Calculated properties

Task: estimate the vdW-DF2 result for Si4TaTiW2 [Pmm2].
Answer: formation enthalpy 0.05 eV/atom

Q: What does MACE-MPA-0+D3(BJ) (machine-learned potential) give for AlAs4BIn2 [Amm2] (+0.75% (001) biaxial strain) (remark: without LO-TO splitting)?
A: The highest-frequency Γ mode without LO–TO splitting is 398 cm-1.

Q: What does DFT-PBEsol give for MoP4Re2Ta [P3m1]?
A: The mean density of states in a window of roughly ±0.2 eV centred on E_F is 0.529 states/eV per atom, the Hill shear modulus is 105.4 GPa, the polycrystalline Young's modulus (Hill) is 276.6 GPa, the C11 is 309.6 GPa, the C12 is 186.2 GPa and the C13 is 192.5 GPa.

Q: What does HISS give for Ge5Si2Sn [Pmm2]?
A: The cell volume per atom is 23.0 Å³ per atom.

Task: estimate the DFT (LDA) result for In4NPAs2 [R3m] (+2% uniaxial strain along [1-100], other dimensions held).
Answer: mean density of states in a window of roughly ±0.2 eV centred on E_F 0.096 states/eV per atom, strain-induced change in total energy 3.103 meV atom⁻¹ and tension-positive uniaxial stress 2.058 GPa

Task: estimate the DFT-HSE06 result for Ge2HfTa2Ti [P4mm].
Answer: mean density of states in a window of roughly ±0.4 eV centred on E_F 0.359 states/eV per atom and highest zone-center phonon frequency of the computed cell 264.2 cm-1

Task: estimate the PET-OMat-S (machine-learned potential) result for CsHg2RbS4Tl2 [P2].
Answer: cell volume per atom 38.8 Å³ per atom

Q: What does DFT-HSE06 give for CaZn4 [I4/mmm]?
A: The mean density of states in a window of roughly ±0.2 eV centred on E_F is 0.416 states/eV per atom.